Simulation summary

| Compound | Functional | Valence offset (film less substrate) [eV] | Conduction offset (film less substrate) [eV] | expt. |
|---|---|---|---|---|
| CaO(100) [Fm-3m] deposited on SrTiO3(100) [Pm-3m] | r2SCAN+rVV10 with HSE06 band edges | -0.730 | 1.25 | - |
| CsICl2(11-20) [R-3m] deposited on Ge4As2Te7(0001) [R-3m] | r2SCAN+rVV10 with HSE06 band edges | -2.11 | 0.931 | - |
| LiAlGe(110) [F-43m] deposited on InP(110) [F-43m] | r2SCAN+rVV10 with HSE06 band edges | 1.30 | 0.243 | - |
| BaS3(100) [P-42_1m] deposited on WSe2(0001) [P6_3/mmc] | r2SCAN+rVV10 with HSE06 band edges | -0.735 | 0.301 | - |
| BN(0001) [P6_3/mmc] deposited on In2Si2O7(110) [C2/m] | r2SCAN+rVV10 with HSE06 band edges | 1.50 | 2.24 | - |
| P63/mmc InGaO3(0001) on Fm-3m CaO(100), fit 2 | r2SCAN+rVV10 with HSE06 band edges | -1.73 | -3.75 | - |
| BaPdS2(010) [Cmcm] deposited on TiO2(101) [P4_2/mnm] | r2SCAN+rVV10 with HSE06 band edges | 2.00 | -0.175 | - |
| CaF2(111) [Fm-3m] deposited on CdF2(111) [Fm-3m] | r2SCAN+rVV10 with HSE06 band edges | -0.465 | 3.80 | the interface of CaF2 with CdF2: conduction band offset = 2.9 eV (CaF2's edge is the higher, film, on Si(111), XPS) |
| BaMg2Sb2(10-11) [P-3m1] deposited on TiO2(100) [P4_2/mnm] | r2SCAN+rVV10 with HSE06 band edges | 3.25 | 1.04 | - |
| Cmcm BaPdS2(110) on I-42d CuInSe2(101) | r2SCAN+rVV10 with HSE06 band edges | -0.187 | 0.274 | - |
| LiZnN(100) [F-43m] deposited on CdS(11-20) [P6_3mc] | r2SCAN+rVV10 with HSE06 band edges | 1.26 | 0.964 | - |
| P21/c SrBiO3(011) on P63mc InN(10-10) | r2SCAN+rVV10 with HSE06 band edges | 0.438 | 0.843 | - |
| InGaO3(0001) [P6_3/mmc] deposited on CaCN2(11-20) [R-3m] | r2SCAN+rVV10 with HSE06 band edges | -1.12 | -2.68 | - |
| CaNb2O6(010) [Pbcn] deposited on SrO2(001) [I4/mmm] | r2SCAN+rVV10 with HSE06 band edges | -1.46 | -0.881 | - |
| P63/mmc YSF(0001) on P3121 BaZnO2(10-10) | r2SCAN+rVV10 with HSE06 band edges | 0.300 | -0.147 | - |
| Si2CN4(100) [Aea2] deposited on Sr3GeO(010) [Pnma] | r2SCAN+rVV10 with HSE06 band edges | -3.60 | 1.51 | - |